We ran r2SCAN+rVV10 on the removal of one surface atom as GeCl(g) on Ge(111), with one Cl on each top Ge atom, after adsorbing 7.2 O per nm² (1.25 nm² cell) (remark: not checked against measurements; a rebuilt layer, which a real surface needn't reach; an upper bound) and found that its energy cost of removal at the easiest site found, with any ligands abstracted from the surface is 5.12 eV. When an interfacial N dangling bond backed by three Ga, with F added, in SiO$_2$ on the polar faces of GaN (depth 1.1 Å in the GaN, N-polar (000$\bar{1}$) face against SiO$_2$, interface 2) is calculated with HSE (remark: one site in one model; a lower structure may be missing; the passivant doesn't stay bonded at the defect; the defect moves or rebonds away from this site; a nearby site is lower; a lower state of another sort isn't counted; this method missed its lab check), the (0/-1) charge transition level above the VBM of GaN is 1.29 eV. We ran RPBE ΔSCF on r2SCAN+rVV10 geometries on a C atom (bonded to O and Co, and to Si of the surface) of intact adsorbed dicobalt hexacarbonyl tert-butylacetylene on clean NiSi(010) surface (indexed in Pnma with b as the shortest axis) (surface concentration Γ = 0.44 nm⁻²) (remark: its lab check passed, but had no case like this; the thin slab distorts; the surface is metastable, as it has a lower form; partly dissociated, with a bond stretched by over 18%; a bond of the surface opens) and found that its binding energy of the C 1s photoemission line (zero at the Fermi level, calibrated using one measured line) is 285.17 eV. When polar orthorhombic (Pca21) HfO$_2$ with Gd on 12.5% of the cation sites and compensating vacancies on 3.12% of the O sites ((001) film, +2% biaxial strain, Hf$_{28}$Gd$_4$O$_{62}$ SQS cell, homogeneous polarization switching via Pbcm with O crossing the cation planes) is calculated with GGA-PBEsol (remark: the same calculation in r2SCAN+rVV10 missed its lab check; real films switch at far lower fields), the forward intrinsic coercive field (maximum-slope estimate from the switching path) is 16.9 MV/cm and the intrinsic coercive field from the maximum slope of the switching path, backward is 28.7 MV/cm. We ran r2SCAN ΔSCF on r2SCAN+rVV10 geometries on a surface O atom (bonded to 2 Hf, and to Si of the adsorbate; 1.3 Å below the adsorbate-free surface's top heavy atom) beside intact adsorbed SiMe2Cl2 on amorphous HfO2 with 6.7 OH per nm² (coverage 0.84 per nm²) (remark: its lab check passed, but had no case like this; one small patch, and a learned potential made the glass; at best metastable, as a reacted form is lower; a bond of the surface opens) and found that its O 1s binding energy (referenced to the vacuum level of the adsorbate-free surface, calibrated to one measured line) is 535.74 eV, its O 1s CLS relative to the substrate component is 1.39 eV, its O 1s BE shift from the substrate line (initial-state part only) is 0.84 eV and its relaxation contribution to the O 1s chemical shift with respect to the substrate peak is 0.55 eV. We ran r2SCAN + one-dimensional multiphonon theory with HSE06 coupling on a defect pair of a B-for-Si substitution and a N vacancy defect in β-Si$_3$N$_4$ (N site with Si coordination number 3 and average bond distance 1.73 Å, supercell moment 1 μB for charge -1, 0 μB for charge -2) (remark: one charge is never the lowest (negative U); the pair isn't bound at some charges; the carrier changes its orbital on the way; one vibration describes it poorly; other routes probably dominate; such values missed their lab check badly, and real capture can be far faster) and found that its σ$_p$ (direct multiphonon, 300 K, q = -2) is 3.9e-23 cm². We ran r²SCAN on an In atom (bonded to 5 O; 3.38 Å from the defect) at two interstitial H from a split H2 (charge 0; as one H on metal and a hydroxyl; the metals nearest to either H are In at 1.7 Å, Zn at 2.5 Å, Ga at 2.6 Å, In at 2.6 Å and Ga at 3.0 Å) in a-In–Ga–Zn–O with cation ratio In:Ga:Zn = 2:1:1 (remark: such values missed their lab check, which had only other elements; a learned potential made the glass; the structure isn't a minimum in HSE06) and found that its quadrupole coupling constant C_Q of ¹¹⁵In is -504 MHz and its asymmetry parameter η of the electric field gradient tensor is 0.42. We ran DD-PBE0 + transition-state theory with r2SCAN prefactors on interstitial H in amorphous In-Ga-Zn oxide (In:Ga:Zn = 1:1:2) (162-atom sample no. 8) (remark: a learned potential made the glass; the activation energy is too high, to judge by measurements) and found that its defect diffusivity at 100 °C in charge state +1, as log10(D in cm²/s) is -15.7, its defect diffusivity at 200 °C in charge state +1, as log10(D in cm²/s) is -12.7, its defect diffusivity at 300 °C in charge state +1, as log10(D in cm²/s) is -10.8 and its defect diffusivity at 400 °C in charge state +1, as log10(D in cm²/s) is -9.5. We ran RPBE//rev-vdW-DF2 on the reaction Si2H6* + Cl* → SiH3SiH2* + HCl* on Co/Si-terminated CoSi(100) precovered with 8.5 Cl per nm² (1.17 nm² cell) (remark: the surface itself rearranges; it may split as it lands; the layer rearranges into a higher form than its reference, and a lower one may exist) and found that its activation barrier with respect to the separately adsorbed reactants is 2.62 eV. When Hf on La's site in hexagonal La2O3 (P-3m1) (net spin 1 μB at charge 0 and 0 μB at charge -1, in a metastable form at charge 0) is calculated with r²SCAN (remark: one charge is never the lowest (negative U); such barriers missed their lab check, and real ones can be far lower), the classical e⁻ capture barrier (CCD curve crossing, q$_{initial}$ = 0) is 0.08 eV. When NbN (Fm-3m) (in compression along [110], other stresses relaxed) is calculated with r²SCAN (remark: in r2SCAN the structure is unstable, or nearly so, even before it's strained), the true compressive stress at 0.8% compression is 1.85 GPa, the true compressive stress at 2% compression is 5.27 GPa, the true compressive stress at 4% compression is 11.4 GPa, the true compressive stress at 5% compression is 13.6 GPa, the true compressive stress at 6% compression is 15.1 GPa and the true compressive stress at 6.5% compression is 14.9 GPa. We ran r²SCAN on a Zn atom (bonded to 3 O; to 4 O without the defect; 2.05 Å from the defect) at an O vacancy with one H 2.6 Å away (charge -1; as H on metal; the missing O was bonded to 4 Zn; the metals nearest to the vacant site are Zn at 1.5 Å, Zn at 1.6 Å, Zn at 1.8 Å, Zn at 2.1 Å and Zn at 3.5 Å) in a-GaZnO (Ga:Zn = 1:2) (remark: not checked against measurements; a learned potential made the glass; metals trap two of the electrons, and in HSE06 such forms are almost never as stable as charge +1; without the cell's charged background, about 0.2 eV higher per unit of positive charge; with the core hole its sign may differ) and found that its initial-state chemical shift of the Zn 1s binding energy from its mean in the defect-free film is 0.90 eV and its initial-state Zn 1s core-level binding energy shift relative to the same atom in the defect-free structure is 0.36 eV. We ran PBEsol ΔSCF on r2SCAN+rVV10 geometries on a C atom (bonded to N and 3 C; one of 2 alike) of intact adsorbed SiH2(NHtBu)2 on clean Mo(110) surface (surface concentration Γ = 0.65 nm⁻²) (remark: not checked against measurements; at best metastable, as a reacted form is lower) and found that its core-level C 1s binding-energy shift (relative to C bonded to N and 3 C in gaseous SiH2(NHtBu)2, after adding the adsorbate-free surface's work function) is -0.26 eV. We ran harmonic transition-state theory on RPBE//rev-vdW-DF2 on the reaction Al(CH3)2Cl* + RuF5* → Al(CH3)2ClF* + RuF4* on Al/Ru-terminated RuAl(110) (remark: the path may rise further; only an estimate, as no saddle converged; further bonds break past the saddle) and found that its common logarithm of the rate constant of the forward reaction in s⁻¹ per site, at 200 °C and unit coverages is 9.8, its common logarithm of the rate constant of the forward reaction in s⁻¹ per site, at 300 °C and unit coverages is 10.1 and its common logarithm of the rate constant of the forward reaction in s⁻¹ per site, at 400 °C and unit coverages is 10.4. When an AbC CbA antiparallel heterostructure with MgCl$_2$ as the upper layer and PtS$_2$ as the lower layer (site order bottom to top, uppercase = anion, coherently strained layers) is calculated with HSE06-D3(BJ) on r2SCAN+rVV10 geometries (remark: not checked against measurements), the electrostatic potential offset between vacuum plateaus (top minus bottom) is 50.5 mV. When interstitial C at the coincidence interface of Si-terminated NiSi2(111) with O-terminated α-quartz SiO2(0001) (most stable site, one solute atom per 0.88 nm², matched at 7:4 surface cells, rotated by 19.1°, SiO2 strained by 2.4% and 2.4%) is calculated with r²SCAN (remark: an idealized interface, with no sites tried inside the SiO2; the partner has distorted), the r$_{min}$(C–Si) measured from the solute is 1.78 Å, the r$_{min}$(C–Ni) measured from the solute is 2.05 Å, the Bader charge of solute C is -2.48 e and the atomic volume of the C solute (Voronoi) is 13.9 Å^3. When a defect pair of C on the Si site and a Sc-for-Si substitution in 4H-SiC (4H polytype, charge -1, C1 symmetry, local vibrational mode: the 4th highest of 5, mostly of atoms other than the defect's C, in a phonon gap) is calculated with r²SCAN, the fractional contribution to the mode kinetic energy from one C neighbor 1.60 Å from the defect's C is 0.42, the mode KE fraction on C at 1.71 Å from the defect C (maximum over 2 such atoms) is 0.11, the fractional contribution to the mode kinetic energy from the lesser contributor of 2 carbon atoms 1.71 Å from the defect's carbon is 0.10, the fractional contribution to the mode kinetic energy from one C neighbor 1.65 Å from the defect's C is 0.09 and the fraction of the mode's kinetic energy on a nearby Sc atom is 0.04. We ran r2SCAN ΔSCF on a hydroxyl's O at an O vacancy holding two H (charge +2) in a-In–Ga–Zn–O with cation ratio In:Ga:Zn = 2:1:3 (remark: a learned potential made the glass; some sites include a lasting rearrangement of the glass) and found that its intersite spread in the chemical shift of the O 1s photoelectron binding energy (1σ, 7 sites) is 0.38 eV. When an F atom (bonded to Sn of the surface) of reacted MoF6 (split into F5Mo (on O and Sn) and F (on Sn)) on clean rutile-SnO$_2$(110) slab (surface concentration Γ = 0.78 nm⁻²) is calculated with r2SCAN on r2SCAN+rVV10 geometries (remark: other products may be lower), the initial-state Bader charge of F (no core hole) is -0.72 e, the net Bader charge of the core-ionized fluorine atom, core-hole charge included is 0.02 e and the screening electrons gained by the adsorbate with the core hole (Bader count, which overstates charge transfer) is 0.18. When Al_Si near the interface of SiO$_2$ with the polar (0001) and (000-1) faces of 4H-SiC (4H-SiC(0001) Si-face/SiO$_2$, interface no. 1, 0.6 Å on the semiconductor side) is calculated with HISS (remark: one site in one model; the same calculation in HSE06 missed its lab check), the Fermi level above the 4H-SiC VBM at which charge states 0 and -1 have equal formation energy is 0.43 eV. When a Br atom (bonded to Hf; Br-Hf 2.50 Å; one of 2 alike) of intact adsorbed HfBr4 on amorphous SiO$_2$ with surface densities of 2.1 OSi(CH3)3 and 2.1 OH per nm² (surface concentration Γ = 0.69 nm⁻²) is calculated with HSE06 ΔSCF on r2SCAN+rVV10 geometries (remark: its lab check passed, but had no case like this; one small patch, and a learned potential made the glass; the surface is metastable, as it has a lower form), the Br 3d5/2 binding energy (referenced to the vacuum level of the adsorbate-free surface, calibrated to one measured line) is 73.76 eV. When the conversion of [TaO(OH)$_4$(H$_2$O)]⁻ by C$_9$H$_7$NO into [TaO(C$_9$H$_6$NO)(OH)$_3$]⁻ plus 2 H$_2$O in aqueous solution (ligand, in any protonation state: 8-hydroxyquinolinate) is calculated with r2SCAN-D4/SMD//B3LYP-D4 with no outer waters (remark: not checked against measurements, and ωB97M-V/SMD's mean absolute error on binding constants is 9.3 log units), the log_10 K (25 °C) is 7.1. We ran r²SCAN on a Zn atom (neighbours O at 1.95, 1.96 and 1.97 Å; H at 1.85 Å; nearest metal Zn at 3.09 Å; 1.85 Å from the defect) at an O vacancy holding one H (charge +1; as H on metal; the missing O was bonded to 1 In, 1 Ga and 2 Zn; nearest metals In at 2.0 Å, Zn at 2.1 Å, Zn at 2.3 Å, Ga at 2.5 Å and In at 3.6 Å) in a-In–Ga–Zn–O with cation ratio In:Ga:Zn = 3:2:1 (remark: such values missed their lab check; a learned potential made the glass; includes a lasting rearrangement of the glass; the sign means little, as η is near 1) and found that its ⁶⁷Zn NMR quadrupolar coupling parameter C_Q is 24.8 MHz and its asymmetry parameter η of the electric field gradient tensor is 0.88. When a cell of 16 CaO formula units in the NaCl structure with 8 Zn substituting for Ca (single quasirandom configuration, fully relaxed at zero pressure) is calculated with HSE06 on r2SCAN+rVV10 geometries (remark: not checked against measurements), the formation energy from 0.5 CaO (rock salt) + 0.5 ZnO (wurtzite) is 233.2 meV per formula unit. When one impact of a neutral 25 eV Xe atom on Si(100)-(2×1), with one Cl on each dimer atom (incident along the normal, aimed at a point 0.1 Å from the highest Si atom, on a line that passes 0.75 Å from Cl 1.9 Å above the top and 0.10 Å from Si at the top, slab at 0 K, at the moment of the greatest force on the projectile) is calculated with r²SCAN (remark: not checked against measurements; one trajectory, not a mean), the potential energy V (zero for the slab at rest with the projectile far away) is 6.43 eV. We ran HSE on a defect pair of a Li-for-Ga substitution and a Mn-for-Ga substitution in wurtzite GaN (P6$_3$mc) (lowest-energy configuration for each charge state) (remark: not checked against measurements) and found that its CTL (0/-1) referenced to the valence band edge, cell volume changed hydrostatically by -1.5% is 1.305 eV, its CTL (0/-1) referenced to the valence band edge, cell volume changed hydrostatically by +1.5% is 1.242 eV, its CTL (0/-1) referenced to the valence band edge, -2% in-plane biaxial strain on (001) is 1.348 eV, its CTL (0/-1) referenced to the valence band edge, +2% in-plane biaxial strain on (001) is 1.059 eV, its Fermi level above E$_V$ at which the stable charge state changes between 0 and -1, for the lowest-energy defect orientation at -1% strain under uniaxial stress along [100] is 1.235 eV and its Fermi level above E$_V$ at which the stable charge state changes between 0 and -1, for the lowest-energy defect orientation at +1% strain under uniaxial stress along [100] is 1.199 eV. We ran r2SCAN+rVV10 on a tetragonal KNbO$_3$(001) film (space group P4mm) between two short-circuited NbO$_2$-terminated SrNbO$_3$(001) electrodes (17 cation planes thick, ending in KO, cubic perovskite SrNbO3 strained to fit the film, started as one domain, polarity named as it started, at the interface that the polarization points away from) (remark: not checked against measurements; the film split into two opposed domains, so its polarization and field are only means) and found that its number of contacts from film O to electrode Nb, normalized by interface area is 6.3 per nm², its minimum d(O–Nb) across the interface (film O, electrode Nb) is 1.85 Å, its average contact length d$_{avg}$ from oxygen in the film to niobium in the electrode is 1.85 Å, its number of contacts from film K to electrode O, normalized by interface area is 25.4 per nm², its minimum d(K–O) across the interface (film K, electrode O) is 3.02 Å and its average contact length d$_{avg}$ from potassium in the film to oxygen in the electrode is 3.02 Å. We ran PBEsol ΔSCF on r2SCAN geometries on a defect pair of a Ga-for-Al substitution and a Hf-for-Al substitution in wurtzite AlN (P6$_3$mc) (charge +1, atom: Ga with 4 N at 1.93 to 1.97 Å, part of the defect) (remark: such values missed their lab check, which had only other elements) and found that its ΔE$_B$(Ga 2p) relative to Ga_Al (q = 0) is 0.55 eV. We ran harmonic transition-state theory on rev-vdW-DF2 on the CF$_3$C(O)CC(CF$_3$)O* → CF$_2$C(O)CC(CF$_3$)O* + F* step on a η2-CuAl(001) slab with Al/Cu termination, Miller indices referred to axes b < c < a (remark: this method missed its lab check on barriers) and found that its log10(k$_f$/s⁻¹) at 200 °C is 10.7, its log10(k$_f$/s⁻¹) at 300 °C is 11.0, its log10(k$_f$/s⁻¹) at 400 °C is 11.3 and its log10 k$_b$ (s⁻¹ per site, unit coverages) at 300 °C is -6.4. When sigma-5 (310)[001] symmetric tilt grain boundary in fcc Cu with Nb impurity (segregation site: most compressed Cu, boundary area per solute atom = 0.81 nm²) is calculated with r²SCAN (remark: this method missed its lab check), the segregation energy ΔE$_{seg}$ from a bulk Cu substitutional site (negative if bound) is 0.34 eV. When anion-site Se-doped P21/c monoclinic Hf$_{0.5}$Zr$_{0.5}$O$_2$ at 1.56% of anion sites (stress-free, Hf$_{16}$Zr$_{16}$O$_{63}$Se SQS supercell, one configuration) is calculated with GGA-PBEsol, the ε$_r$^S (static, mean) is 20.4, the lowest eigenvalue of the clamped static dielectric tensor is 16.6, the intermediate principal static dielectric constant (strain-clamped) is 21.2 and the largest principal static ε$_r$ at constant strain is 23.5. We ran r²SCAN on a defect pair of a C-for-O substitution and H at an interstitial site in α-Al$_2$O$_3$ (total spin moment of 1 μB in the 0 charge state and 0 μB in the -1 charge state) (remark: such energies were too low in their lab check) and found that its vertical photoluminescence energy for electron capture at charge 0 is 2.61 eV, its vertical excitation energy from the defect level to the CBM, initial charge state -1 is 5.63 eV, its vertical emission energy for radiative hole capture at charge state -1 is 1.52 eV and its vertical absorption energy for exciting a valence band electron to the defect at charge 0 is 4.54 eV.